H₂O₂ adsorbate on a bare m-ZrO₂(-111) slab, coverage 0.75 per nm², reacted: split into O2H (on Zr) and H (on O), 1 O-H bond opened / ωB97M-V//r2SCAN+rVV10 (remark: other products may be lower) / reaction energy for chemisorption from the gas, with reaction at the surface (negative = exothermic): -2.19 eV
CH₃NCCH₂ adsorbed on the Ru(10-11) surface / detailed balance with unit sticking on rev-vdW-DF2 (remark: this method missed its lab check on binding energies) / lg(k_des/s⁻¹) at T = 200 °C: -17.7 / lg(k_des/s⁻¹) at T = 300 °C: -11.3 / lg(k_des/s⁻¹) at T = 400 °C: -6.9
an isolated pair of neutral O and Hg atoms, lowest electronic state found, positive if the Hg end is positive / scalar-relativistic r2SCAN / dipole moment function μ(R) at R = 0.2 Å: 0.13 D / dipole moment function μ(R) at R = 0.25 Å: 1.39 D / dipole moment function μ(R) at R = 0.3 Å: 1.12 D / dipole moment function μ(R) at R = 0.35 Å: 0.39 D / dipole moment function μ(R) at R = 0.4 Å: -0.61 D / dipole moment function μ(R) at R = 0.45 Å: -1.74 D
zinc blende Al0.83Sc0.17N with Ga on 8.33% of the cation sites, stress-free, one quasi-random Al36Sc8Ga4N48 cell / r2SCAN+rVV10 / unit-cell edge length a: 4.458 angstrom
RuAl (space group Pm-3m), under a constant hydrostatic pressure of 4 GPa, in tension along [100], other stresses relaxed, stress and strain counted from the hydrostatic state / DFT-r2SCAN / volume change at 1% tensile strain: 0.4 % / volume change at 2.5% tensile strain: 0.9 % / volume change at 5% tensile strain: 1.9 % / volume change at 7.5% tensile strain: 2.9 % / volume change at 10% tensile strain: 3.9 % / volume change at 12.5% tensile strain: 4.9 %
gaseous VI, name: vanadium monoiodide / ωB97M-V//ωB97X-D3(BJ) (remark: not checked against measurements; a ground state's spin is unsure) / adiabatic electron affinity (EA_a): 1.28 eV
wurtzite Ga0.75Sc0.25N with La on 8.33% of the cation sites, stress-free, one quasi-random Ga32Sc12La4N48 cell / HSE06 on r2SCAN+rVV10 geometries (remark: this method missed its lab check) / calculated energy gap (counting any defect levels): 3.08 eV
a-InGaZnO (In:Ga:Zn = 10:1:1), In atom (with a share of the trapped electrons; neighbours O at 2.08, 2.11, 2.21 and 2.42 Å; nearest metal In at 2.91 Å; 3.49 Å from the defect) at interstitial H (charge -1; as a hydroxyl; nearest metals Ga at 2.4 Å, In at 2.4 Å, Zn at 2.6 Å, In at 2.8 Å and In at 3.1 Å) / LAK on r2SCAN geometries (remark: such values missed their lab check, which had only other elements; a learned potential made the glass; metals trap two of the electrons, and in HSE06 such forms are almost never as stable as charge +1; includes a lasting rearrangement of the glass; the sign means little, as η is near 1) / C_Q (e²qQ/h) of ¹¹⁵In: -122 MHz / EFG asymmetry parameter η: 0.90
Bi at the coincidence interface of Cu(111) with two sheets of graphene, one solute atom per 0.66 nm², matched at 12:13 surface cells, rotated by 16.1°, graphene strained by -1.5% and -1.5% / rev-vdW-DF2 (remark: the same calculation in r2SCAN missed its lab check; an idealized interface, with no sites tried inside the graphene) / Δ(2γ_int) per solute atom in the Rice-Wang model, solute on the Cu fracture surface (negative = embrittling): -0.49 eV
wurtzite ZnO with Cd on 25% of the cation sites, (0001) film at +3% biaxial strain, one quasi-random Zn36Cd12O48 cell / DFT (LDA) (remark: not checked against measurements; the gap is narrow, which makes responses unsure) / low-frequency dielectric constant for E ⊥ c, clamped cell: 11.62 / κ33 (static, fixed strain): 12.55
copper (Cu) (space group Fm-3m, No. 225), W-F pair (W on Cu's site and F on Cu's site), 108-site supercell, 2.07 Å apart, on lattice sites 2.53 Å apart, sharing 4 host neighbours / RPBE on rescaled r2SCAN geometries (remark: the same calculation in r2SCAN missed its lab check on indium's pairs in Cu and Ag) / E_bind (> 0 attractive, < 0 repulsive): 0.175 eV
electron ionization of gaseous MoI with loss of a neutral iodine atom to leave Mo⁺ + 2e⁻ / CCSD(T)//ωB97X-D3(BJ) (remark: not checked against measurements; includes a large, rough spin-orbit shift) / Eth (thermochemical, 0 K): 9.61 eV
bimolecular surface reaction of MoO₂Cl₂ and AlH₃ adsorbates to AlH₃Cl and MoO₂Cl adsorbates on the (110) face of molybdenum / harmonic transition-state theory on r2SCAN+rVV10//rev-vdW-DF2 (remark: the same calculation in rev-vdW-DF2 missed its lab check on barriers; only an estimate, as no saddle converged) / log10 k_fwd (s⁻¹ per site, unit coverages) at 200 °C: -5.7 / log10 k_fwd (s⁻¹ per site, unit coverages) at 300 °C: -2.5 / log10 k_fwd (s⁻¹ per site, unit coverages) at 400 °C: -0.4
adlayer of MoCp on Mo/Si-terminated tetragonal MoSi2(110), 1.25 nm² cell / RPBE//rev-vdW-DF2 (remark: not checked against measurements) / adlayer formation energy per adsorbate at 0.8/nm², with bulk Mo, gaseous CH₄ and gaseous H₂ as reference states: 6.19 eV / adlayer formation energy per adsorbate at 2.4/nm², with bulk Mo, gaseous CH₄ and gaseous H₂ as reference states: 6.15 eV / adlayer formation energy per adsorbate at 4.8/nm², with bulk Mo, gaseous CH₄ and gaseous H₂ as reference states: 7.52 eV / adlayer formation energy per adsorbate at 5.6/nm², with bulk Mo, gaseous CH₄ and gaseous H₂ as reference states: 7.99 eV
bare W(110), surface W atom (bonded to 10 W, and to O of the adsorbate; 0.1 Å above the adsorbate-free surface's top heavy atom; one of 3 alike) beside reacted NO (split into N (on W) and O (on W)), coverage 0.88 per nm² / r2SCAN on r2SCAN+rVV10 geometries (remark: other products may be lower) / ground-state q_Bader(W): 0.32 e / Bader charge of W with the core hole (hole charge included): -0.23 e / range of initial-state W 4f7/2 core-level shifts among like atoms (max − min): 0.29 eV
silicon (100) surface in the 2×1 reconstruction with one fluorine atom at each end of every dimer, etch step (*Si)2CF2 + HF(g) → (*Si)CHF2 + *SiF (HF breaking the C-Si back bond; once the site has reacted with 1 F2; C in place of the reacting Si atom), 1.18 nm² cell / transition-state theory on HSE06-D3(BJ)//r2SCAN+rVV10 with a ωB97M-V cluster correction (remark: r2SCAN+rVV10 missed its lab check on barriers) / log10 of the forward rate per vacant site (s⁻¹) from the gas at a reactant partial pressure of 1 Torr and 25 °C: -29.8 / log10 of the forward rate per vacant site (s⁻¹) from the gas at a reactant partial pressure of 1 Torr and 250 °C: -15.7 / log10 of the forward rate per vacant site (s⁻¹) from the gas at a reactant partial pressure of 1 Torr and 600 °C: -8.1 / log10 k (k in s⁻¹, reaction from the adsorbed state, 25 °C): -24.0 / log10 k (k in s⁻¹, reaction from the adsorbed state, 250 °C): -8.4
nickel at the Σ5 [001](210) symmetrical tilt grain boundary in fcc rhodium, substituting for Rh, 6.19 solute atoms per nm² / r2SCAN + Landauer transport (remark: this method missed its lab check on pure metals' clean boundaries; the solute changed the boundary's structure; what a magnetic solute adds depends strongly on the functional; the functionals differ on the solute's moment; may not be converged) / solute contribution to the specific grain boundary resistance: 0.138 fΩ m² / resistance–area product (RA): 0.447 fΩ m² / average reflection probability R: 51.3 % / area-normalized Landauer conductance: 1.148 ×10¹⁵ S/m²
bare Co(0001) versus amorphous SiO2 with 4.1 OH per nm², initial uptake of tetrakis(dimethylamido)molybdenum with no inhibitor, precursor at 10 Pa / transition-state theory on r2SCAN+rVV10 (no better than guessing on published processes) (remark: this method missed its lab check on sticking probabilities; first steps on ideal surfaces, not a film's selectivity; one patch of a glass that a learned potential made; the slab has a lower form; this approach missed its lab check on selectivity; uptake on Co(0001) may be too high; uptake on SiO2 may be too high) / log10 uptake rate on Co(0001) minus log10 uptake rate on SiO₂ at 150 °C: 0.0 / log10 uptake rate on Co(0001) minus log10 uptake rate on SiO₂ at 250 °C: 0.0 / log10 uptake rate on Co(0001) minus log10 uptake rate on SiO₂ at 350 °C: 0.0
4H-carborundum (space group P6₃mc, No. 186), defect pair of a Si-site vacancy and O substituting for C, on the hexagonal site of C and the quasi-cubic site of Si, net spin 1 μB at charge -1 and 0 μB at charge -2 / DD-r2SCAN (remark: such values missed their lab check) / vertical photoluminescence energy for electron capture at charge -1: 0.57 eV / vertical excitation energy from the defect level to the CBM, initial charge state -2: 1.38 eV / classical (Franck-Condon) emission energy for radiative hole capture at charge -2: 2.12 eV / vertical optical ionization energy, hole to the valence band, initial charge state -1: 2.93 eV
amorphous SiO₂ with 4.1×10¹⁴ OH/cm², reaction Mo(CO)6 → Mo(CO)5* + CO at a full inhibitor layer of HCOOH (bound by HCOOH + OH* → CHO2* + H2O; 4.1 per nm²), 1.45 nm² cell, gas at 10 Pa / transition-state theory on r2SCAN+rVV10 (remark: not checked against measurements; an unconfirmed saddle; one patch of a glass that a learned potential made; the slab has a lower form; with estimated vibrations) / lg(A/s⁻¹) for the forward reaction of the adsorbed reactant, T = 250 °C: 12.9 / lg(k/s⁻¹) for the reaction starting from the adsorbed state, 250 °C: -0.9
wurtzite AlN with 8.33% Ga and 8.33% Y on the cation sublattice, stress-free, one quasi-random Al40Ga4Y4N48 cell / r2SCAN+rVV10 (remark: the same calculation in HSE06 missed its lab check) / calculated energy gap (counting any defect levels): 3.88 eV
polar orthorhombic (Pca21) HfO2 with La on 12.5% of the cation sites and Ta on 12.5% of the cation sites, stress-free, one quasi-random Hf24La4Ta4O64 cell, single domain, axis 1 the long one and 3 along the polarization as counted from fluorite / r2SCAN+rVV10 (remark: not checked against measurements; the polar phase is strongly distorted) / d33,f piezo coefficient of a clamped thin film (c-axis direction): -10.67 pm/V
tungstenite (tungsten(IV) sulfide) (space group P6₃/mmc, No. 194), K substituting for W, with the pure elements as reservoirs / DFT-HSE06 (remark: not converged with the cell's size; a hybrid suits this metal reservoir poorly; not checked against measurements) / formation energy for EF in the middle of the band gap: 7.33 eV / ground-state defect charge for EF − EV = Eg/2: -1 e / E_form at the VBM (q = 0): 7.84 eV / E_form at the VBM (q = -1): 8.12 eV
zinc-blende GeSi, La substituting for Ge, ordered model, charge -1, La relaxed off the site, like an interstitial beside a vacancy / DFT-r2SCAN / interatomic distance from La to each of its 2 nearest Si among the neighbours of La and of its original site: 2.85 angstrom / interatomic distance from La to its 3rd nearest Si among the neighbours of La and of its original site: 3.02 angstrom / interatomic distance between La and the 4th nearest of the silicon atoms neighboring it or its starting position: 3.04 angstrom / shortest La–Ge distance among the neighbors of La and of its initial site: 3.07 angstrom